First-principles data

r2SCAN meta-GGA predicts that Hf<sub>3</sub>Ir (space group Pm-3n, cubic) has a formation energy of -0.48 eV/atom.

HSE06 hybrid DFT gives Hf2SnS3Se3 (space group P3m1) (remark: doubtful: it includes the strain energy of another functional's geometry) a formation energy of -1.19 eV/atom.